Simulation summary

intermetallic MoRuNi(0 1 0) slab [P21/m], 6.3 Å film by r²SCAN -> avg. NN distance rNN 2.526 Å, film thickness measured between the outermost atomic centers 4.114 Å, shortest nearest-neighbor distance 2.506 Å
intermetallic Mg2CuAl, (0001)-oriented film, about 13 Å thick (on the ordered crystal's own axes), with Zn for the outermost Mg by r²SCAN -> work function 4.03 eV